First-principles data

| Formula | Case | Method | Remark | Result |
|---|---|---|---|---|
| otherwise H-passivated (110) surface of Si | band of the antisymmetric stretch of H bonded to two Si (one mode per cell) at the reacting site after the step SiH2Cl* → SiH* + HCl(g) (at two bonded surface atoms (Si-SiH2Cl and Si-H)), 1.3 nm² cell | rev-vdW-DF2 | not checked against measurements; the product may have lower forms | out-of-plane IR intensity per cell 54 km/mol |
| displacement of 2 H$_2$O from aqueous [Au(H$_2$O)$_4$]³⁺ by one C$_2$O$_4$²⁻ ion to form [Au(C$_2$O$_4$)(H$_2$O)$_2$]⁺ | ligand, in any protonation state: oxalate | DLPNO-CCSD(T)/CBS//B3LYP-D4 plus ωB97M-V/SMD solvation with no outer waters | the same calculation in ωB97M-V/SMD missed its lab check; the method's mean absolute error on like measurements is 9.5 log units | log10 of the association constant at 25 °C 47.5 |
| amorphous-phase InGaZnO$_4$ | Zn atom (bonded to 4 O; to 5 O without the defect; 2.16 Å from the defect) at an O vacancy (charge +2; the missing O was bonded to 1 Ga and 2 Zn; nearest metals Zn at 2.2 Å, Ga at 2.5 Å, Zn at 2.8 Å, Ga at 3.1 Å and Ga at 3.5 Å) | r²SCAN | not checked against measurements; a learned potential made the glass; without the cell's charged background, about 0.2 eV higher per unit of positive charge; with the core hole its sign may differ | initial-state Zn 1s binding energy relative to the average for zinc in the defect-free film -0.18 eV; Zn 1s binding energy shift in the initial-state approximation, relative to the same atom without the defect 0.42 eV |
| Ag_4 on clean GaN(10$\bar{1}$0) | lowest form found, unreacted with the surface | HSE06+D3(BJ)//r2SCAN+rVV10 | the same calculation in r2SCAN+rVV10 missed its lab check | binding energy per atom relative to isolated adatoms (positive = bound) 0.66 eV; binding energy per atom relative to free atoms (positive = bound) 2.18 eV; fragmentation energy, N → 2 + 2 atoms, both fragments adsorbed 0.52 eV |
| three-step thermal ALD of CoSi with CoCl$_2$, Si$_2$Cl$_6$ and H$_2$ pulses, in that order, on CoSi(100) with mixed Co–Si termination | doses: 10 Pa for 2 s then 100 Pa for 10 s then 100 Pa for 10 s, with 5 s purges | a mean-field microkinetic model on rev-vdW-DF2 (worse than guessing on published processes) | this model missed its lab check; growth from the precursor alone may be false; some by-products' volatility is assumed; self-limited growth; the amount may depend on the film's assumed reach | net Co GPC at 300 °C 25 atoms/nm²; net Si GPC at 300 °C 25 atoms/nm²; net Co GPC at 400 °C 22 atoms/nm²; net Si GPC at 400 °C 22 atoms/nm² |
| amorphous Si4O5N2 | reaction Si-O + HF → Si-F + H-O of one molecule with one Si-O bond, at one 1.59 Å bond picked as typical, with the attacked Si bonded to 4 O, and the leaving O to 2 Si at an angle of 128° to the bond | r2SCAN+rVV10 | a learned potential made the glass; the attacked bond doesn't fully break; a higher saddle may lie on the way | zero-point energy correction to the transition-state energy relative to the free gas and the empty glass 0.01 eV |
| reaction Ni(tmeda)* → Ni(CH3N(CH3)CH2CHN(CH3)CH3)* + H* on Al/Ni-terminated NiAl(110) | tmeda: tetramethylethylenediamine | rev-vdW-DF2 | the barrier may be too low, as DFT didn't follow the whole path | carbon-hydrogen distance in the activated complex (bond being broken) 1.57 Å; magnitude of the imaginary frequency at the transition state in the rigid-slab approximation 876 cm^-1; Q$_{ads}$^TS (Bader, net) -0.26 e; E$_{ZPE}$(TS) − E$_{ZPE}$(IS) -0.18 eV |
| oxidative addition reaction Co(CH$_2$CHCH$_2$)(CO)$_2$ + SiH$_2$Cl$_2$ → Co(CH$_2$CHCH$_2$)(SiH$_2$Cl)Cl(CO)$_2$ in the gas phase | - | transition-state theory with Eckart tunneling on r2SCAN-D4//ωB97X-D3(BJ) | the same calculation in ωB97M-V missed its lab check on rates; may be far slower at low pressure | log₁₀ of the second-order rate constant (cm³ molecule⁻¹ s⁻¹) in the infinite-pressure limit at 100 °C -21.3; log₁₀ of the second-order rate constant (cm³ molecule⁻¹ s⁻¹) in the infinite-pressure limit at 200 °C -20.2; log₁₀ of the second-order rate constant (cm³ molecule⁻¹ s⁻¹) in the infinite-pressure limit at 300 °C -19.4; log₁₀ of the second-order rate constant (cm³ molecule⁻¹ s⁻¹) in the infinite-pressure limit at 400 °C -18.8 |